First-principles data

AlB2-type CrB2 (space group #191) by PET-OMATPES (a learned potential that was trained on r2SCAN), at its own relaxed structure and not DFT's → formation energy -0.42 eV per atom; vs experiment: formation enthalpy -30 kcal/mol (298 K)